r²SCAN on HSE06 geometries predicts that a Si-site vacancy (V_Si) in zircon (O4SiZr) (q = -3, S = 1/2, approximate Cs symmetry) (remark: this charge is never the stable one) has a N↑ − N↓ summed over all O atoms of 1.00 electrons, a N↑ − N↓ summed over all Si atoms of 0.01 electrons and a N↑ − N↓ summed over all Zr atoms of -0.01 electrons.
DD-PBE0 on HSE06 geometries gives Se replacing O (Se_O) in alpha-quartz O2Si (space group P3221, #154) (q = +1, S = 1/2, approximately C1 symmetry) a N↑ − N↓ summed over all O atoms of 0.16 electrons, a N↑ − N↓ summed over all Se atoms of 0.85 electrons and a N↑ − N↓ summed over all Si atoms of 0.00 electrons.
HSE06 gives a vacancy of O in wurtzite ZnO (space group P63mc) (charge +1, spin 1/2, about C3v symmetry) (remark: this charge is never the stable one) a N↑ − N↓ summed over all O atoms of 0.34 electrons and a N↑ − N↓ summed over all Zn atoms of 0.66 electrons.
HSE06 gives an oxygen–zirconium divacancy (V_O–V_Zr) in m-O2Zr (-3 charge state, spin-1/2, at the O site with 3 Zr neighbors at an average distance of 2.09 Å, near-C1 symmetry) a N↑ − N↓ summed over all O atoms of 0.28 electrons and a N↑ − N↓ summed over all Zr atoms of 0.72 electrons.
HSE06 predicts that a vacancy of Ti in anatase TiO2 (space group I41/amd) (charge 0, spin 1, about C1 symmetry) (remark: the state is in doubt) has a N↑ − N↓ summed over all O atoms of 2.00 electrons and a N↑ − N↓ summed over all Ti atoms of 0.00 electrons.
r²SCAN on HSE06 geometries gives an Y-site vacancy (V_Y) in cubic O3Y2 (space group Ia-3, #206) (-2 charge state, spin-1/2, at the Y site with 6 O neighbors at an average distance of 2.28 Å, near-C1 symmetry) (remark: this charge is never the stable one) a N↑ − N↓ summed over all O atoms of 1.03 electrons and a N↑ − N↓ summed over all Y atoms of -0.03 electrons.
HSE06 predicts that a Ti-site vacancy (V_Ti) in antiferrodistortive O3SrTi (q = -3, S = 1/2, approximately C1 symmetry) (remark: this charge is never the stable one; some of the distortion may be the host's own) has a N↑ − N↓ summed over all O atoms of 1.05 electrons, a N↑ − N↓ summed over all Sr atoms of -0.01 electrons and a N↑ − N↓ summed over all Ti atoms of -0.04 electrons.